Compound, Symmetry, Case, Theory, Remark, Result
Mn2 Si1 W1, P4/mmm, "Vac_Si⁰, 32-atom simulation cell, with respect to the elemental phases", MACE-MPA-0 (machine-learned potential), -, formation energy 2.93 eV
Hg1 P1 Sb1(112̄0) surface, P3m1, thickness t = 3.8 Å, N12-SX, doubtful: this k-mesh is coarse for a metal, electron affinity 3.64 eV
Al2 Ru3 Ti1(101) surface, P4/mmm, thickness t = 11.4 Å, r2SCAN+D3(BJ), -, work function 4.20 eV
Th3P4-type La₃Te₄, -, "S_Te, substitution level 1/16", HSE, doubtful: it includes the strain energy of another functional's geometry, substitution energy -0.50 eV
fluorite-type AuGa₂(111) surface, -, thickness t = 10.5 Å, r2SCAN+rVV10, -, density of states within about 0.2 eV of the Fermi level 0.426 states/eV per atom
Ta3W, R-3m, -, HSE12, -, density of states within about 0.4 eV of the Fermi level 0.816 states/eV per atom
Ni2 Sr1 Zn3, P6/mmm, "Pt_Ni, substitution level 1/12", mBEEF, doubtful: it includes the strain energy of another functional's geometry, substitution energy -1.26 eV
Ac1 Na1 Po2, R3̄m, -, GGA-PBEsol, -, static dielectric constant 16.4
LiNbO3-type MgTiO3, R3c, "Mo substituting for Ti, 1 in 8", mBJ, -, net spin moment of the cell 2 μB; largest spin moment on one atom 1.600 μB
MnIr3Al2, P-3m1, -, GGA-PBEsol, -, formation energy -0.67 eV/atom
H1 Ru1(110) surface, Fm3̄m, thickness t = 8.4 Å, HSE, -, work function 4.16 eV
Ca2AlCrF10, P-1, -, HSE, -, magnetic moment 0.21 μB/atom
Al1 B1 Cu2 Se4, I4̄, "Ni_B, substitution level 1/4", r²SCAN, -, lattice constant a 5.449 Å; lattice constant c 10.59 Å; mean distance from the doped site to its 4 nearest neighbours 2.322 Å; change in volume per atom 2.318 %
La2Rh2Pd, Immm, -, r²SCAN, -, formation energy -0.77 eV/atom
Ag2 Cu3(110) surface, P4/nmm, thickness t = 8.1 Å, r²SCAN, -, density of states within about 0.2 eV of the Fermi level 0.288 states/eV per atom
Mo1 N1 Ta1, P4/nmm, "Cl_N, substitution level 1/8", r2SCAN+D3(BJ)+SOC, -, substitution energy 5.47 eV
Mo1 O6 Y3, R3̄, -, LDA+U, -, calculated widest gap near the Fermi level 2.782 eV; calculated gap between filled and empty levels 0.667 eV
Cu2 Mg1 Se4 Sn1, P4̄2m, -, AM05, "doubtful: the average over energy may be far from the value at the Fermi level itself, and can even change the other way", density of states within about 0.4 eV of the Fermi level 0.249 states/eV per atom
Al3 Os1 U2, P6₃/mmc, -, r²SCAN, -, magnetic moment 0.95 μB/atom
As1 Au1 C2 Mn4(112̄0) surface, P6̄m2, thickness t = 5.9 Å, r²SCAN, -, density of states within about 0.2 eV of the Fermi level 0.482 states/eV per atom; spin polarisation near the Fermi level -12.10 %; largest spin moment on one atom 3.489 μB
As2 Pd1 Y2(101̄0) surface, P6₃mc, thickness t = 3.7 Å, PET-OMat-S (machine-learned potential), -, surface energy 1.23 J/m2
gamma-Ti₃O₅, C2/c, "Ru_Ti (site 2 of 2), substitution level 1/12", HISS, -, net spin moment of the cell 6 μB; largest spin moment on one atom 0.721 μB
Pd5In2Ge, Pbam, "(100) surface, 5.6 Å film", v2-sregTM, -, density of states within about 0.2 eV of the Fermi level 0.433 states/eV per atom
TiCoPtGa, R3m, -, r²SCAN, -, largest spin moment on one atom 1.698 μB
Rh2 Y2 Zn1(100) surface, C2/c, thickness t = 9.5 Å, r²SCAN, -, work function 3.27 eV
SrRhAs, P63/mmc, "neutral As vacancy, 24-atom cell", r²SCAN, -, density of states within about 0.4 eV of the Fermi level 0.691 states/eV per atom
Au2 Ga1 Zr1(110) surface, Fm3̄m, thickness t = 4.6 Å, HISS, -, density of states within about 0.2 eV of the Fermi level 0.551 states/eV per atom
Cs1 Rh1 Se2(112̄0) surface, R3m, thickness t = 5.8 Å, GGA-PBEsol, -, electron affinity 2.95 eV
La8Ge3Se5, R-3m, "P substituting for Se (site 1 of 3), 1 in 10", HISS, -, density of states within about 0.4 eV of the Fermi level 0.205 states/eV per atom
Ca3 In2 Mg3, P6̄2m, "Mg_In⁰, 24-atom supercell", GGA-PBEsol, -, density of states within about 0.4 eV of the Fermi level 0.670 states/eV per atom
B1 Ni2 Sc1, P3₂12, -, r²SCAN, -, lattice constant a 4.848 Å; lattice constant c 7.096 Å
Au5CuBi4, I4, "(110) surface, 6.1 Å film", GGA-PBEsol, doubtful, density of states within about 0.2 eV of the Fermi level 0.410 states/eV per atom